compound; space group; system; functional; remark; result
BaAlGeF; P4/nmm; neutral Cu interstitial (Cu_{i}), 32-atom simulation cell; PBEsol+D3(BJ); doubtful; "net spin moment of the cell 0.004 μB; largest spin moment on one atom 0.000 μB"
SrMg5Zn2; Immm; neutral Mg vacancy (10-fold site), 24-atom cell, from the pure elements; DFT (PBEsol); -; defect formation energy 1.00 eV
Zr2Pt3Se10; C2/m; isolated sheet, 1L nanosheet; r2SCAN+D3(BJ); -; ionization energy 5.59 eV
TiPd3Zn2 (101); P4/mmm; 11.0 Å thick; hybrid DFT (HSE06); -; net moment 0.19 μB/atom